{"compound": "ordered Cd0.2Zn0.8Se0.8Te0.2", "space_group": "R3m, No. 160", "system": "+1% biaxial strain in the (0001) plane", "method": "BEEF-vdW", "strain energy [meV atom⁻¹]": 1.184, "half-trace of the in-plane stress tensor (compression negative) [GPa]": 0.870}
{"compound": "Ta5Ru", "space_group": "Cmmm, No. 65", "system": "+4.5% shear strain between [010] and [100]", "method": "SevenNet-0 (machine-learned potential)", "strain energy [meV atom⁻¹]": 2.622, "shearing stress [GPa]": 1.105}
{"compound": "ordered Ge1.5Si1.5N4", "space_group": "R3, No. 146", "system": "+1.5% biaxial strain in the (0001) plane, other dimensions held", "method": "PET-MAD-S 1.6+D3(BJ) (machine-learned potential)", "strain energy [meV atom⁻¹]": 8.686, "half-trace of the in-plane stress tensor (compression negative) [GPa]": 8.771}
{"compound": "Pd2Sn3", "space_group": "P63/mmc, No. 194", "system": "-4.5% biaxial strain in the (10-10) plane", "method": "SevenNet-l3i5 (machine-learned potential)", "strain energy [meV atom⁻¹]": 19.04, "half-trace of the in-plane stress tensor (compression negative) [GPa]": -2.897}
{"compound": "cubic zinc peroxide", "system": "-3% uniaxial strain along [111]", "method": "PET-MAD-S 1.6+D3(BJ) (machine-learned potential)", "strain energy [meV atom⁻¹]": 4.750, "uniaxial tensile stress (negative in compression) [GPa]": -5.227}
{"compound": "ZnTl3AsSe4", "space_group": "P1", "system": "-1% biaxial strain in the (001) plane", "method": "r2SCAN", "strain energy [meV atom⁻¹]": 1.110, "half-trace of the in-plane stress tensor (compression negative) [GPa]": -0.565}
{"compound": "RuCo3GeSi3", "space_group": "R3, No. 146", "system": "-3% biaxial strain in the (0001) plane", "method": "LDA", "remark": "doubtful", "strain energy [meV atom⁻¹]": 25.95, "half-trace of the in-plane stress tensor (compression negative) [GPa]": -12.37}
{"compound": "ZrTaMo4", "space_group": "Cmmm", "system": "+3.6% shear strain between [010] and [001]", "method": "EAM (force field)", "strain energy [meV atom⁻¹]": 6.698, "shearing stress [GPa]": 3.578}
{"compound": "Cu2Al3", "space_group": "P-3m1, No. 164", "system": "-1.6% biaxial strain in the (10-10) plane", "method": "PET-OMat-S (machine-learned potential)", "strain energy [meV atom⁻¹]": 3.552, "half-trace of the in-plane stress tensor (compression negative) [GPa]": -2.353}
{"compound": "alpha-niobium dioxide", "space_group": "I41/a, No. 88", "system": "+0.5% biaxial strain in the (001) plane", "method": "MACE-MPA-0 (machine-learned potential)", "strain energy [meV atom⁻¹]": 0.526, "half-trace of the in-plane stress tensor (compression negative) [GPa]": 1.379}
{"compound": "Pt3SSe5", "space_group": "P31m, No. 157", "system": "+1.5% uniaxial strain along [11-20], other dimensions held", "method": "r2SCAN+D3(BJ)", "strain energy [meV atom⁻¹]": 2.584, "uniaxial tensile stress (negative in compression) [GPa]": 2.715}
{"compound": "Na2O", "space_group": "Fd-3m", "system": "-1% biaxial strain in the (111) plane", "method": "PET-OMAD-S+D3(BJ) (machine-learned potential)", "strain energy [meV atom⁻¹]": 0.605, "half-trace of the in-plane stress tensor (compression negative) [GPa]": -0.234}